Calculated properties

## two-step (AB) thermal ALD of W on single-crystal W(110), A = WOCl4, B = CH3OH, doses: 10 Pa for 2 s then 100 Pa for 10 s, with 5 s purges
a mean-field microkinetic model on rev-vdW-DF2 (worse than guessing on published processes) results
remark: this model missed its lab check; no growth of W, with solid WCl3 favoured; that may be false, as this functional puts deposition too far uphill
net W growth per cycle (200 °C): 0.00 atoms/nm²